Simulation summary

## Al1 As1 Ga3 P3 (space group Amm2), +1.2% uniaxial strain parallel to [100]
DFT-PBE results
E_strain: 1.171 meV/atom
applied uniaxial stress (σ > 0 for tension): 1.438 GPa

## O2 Si1 (space group P6222), +1.5% uniaxial strain parallel to [1-100]
BKS (force field) results
E_strain: 1.309 meV/atom
applied uniaxial stress (σ > 0 for tension): 2.058 GPa

## C4 Ta2 Ti1 V1 (space group P2/m), (001) plane strained biaxially by +3%
MACE-MPA-0 (machine-learned potential) results
E_strain: 33.33 meV/atom
average in-plane stress (tensile positive): 16.41 GPa

## GeSb2S4 (space group R3m), +4.5% uniaxial strain along [11-20]
DFT (LDA) results
E_strain: 9.740 meV/atom
applied uniaxial stress (σ > 0 for tension): 3.087 GPa

## S2 Se1 Zn3 (space group C222), +2.4% uniaxial strain parallel to [010]
Stillinger-Weber (force field) results
remark: doubtful: it relaxed to a cell whose proportions differ from the given one's by over 8%
E_strain: 0.985 meV/atom
applied uniaxial stress (σ > 0 for tension): 0.644 GPa

## Pt3 S4 Se2 (space group P-3m1), (0001) plane strained biaxially by -1.5%
rev-vdW-DF2 results
remark: doubtful: it includes the strain energy of another functional's geometry
E_strain: -2.287 meV/atom

## HfZr2N3 (space group P21/m), +0.5% uniaxial strain along [100]
PET-OMat-S (machine-learned potential) results
E_strain: 0.262 meV/atom
applied uniaxial stress (σ > 0 for tension): 1.403 GPa

## Hf2 N4 Ti1 Zr1 (space group Cm), (001) plane strained biaxially by +0.8%
PET-OMat-S (machine-learned potential) results
E_strain: 2.072 meV/atom
average in-plane stress (tensile positive): 3.630 GPa

## MgZnO2 (space group P4/mmm), +2% biaxial strain in the (001) plane
DFT-PBE results
E_strain: 5.502 meV/atom
average in-plane stress (tensile positive): 4.422 GPa

## O6 Pb2 Sb1 Sc1 (space group Imm2), (100) plane strained biaxially by -2.4%
PET-MAD-S 1.6 (machine-learned potential) results
E_strain: 12.33 meV/atom
average in-plane stress (tensile positive): -6.357 GPa

## ordered Hf0.25Ti0.75O2 (space group Immm), (001) plane strained biaxially by +1.5%
PET-OMat-S (machine-learned potential) results
E_strain: 8.711 meV/atom
average in-plane stress (tensile positive): 8.052 GPa

## Ba2 In1 Sb1 Se5 (space group Cmc21), +0.75% uniaxial strain parallel to [001]
DFT-PBEsol results
E_strain: 0.162 meV/atom
applied uniaxial stress (σ > 0 for tension): 0.263 GPa